DFT results

Task: estimate the HSE06 hybrid DFT result for Bi4SiGeO10 (space group Cm) (remark: doubtful: it includes the strain energy of another functional's geometry).
Answer: mixing energy relative to Bi2SiO5 and Bi2GeO5 in the Cmc21 structure 2.413 meV atom⁻¹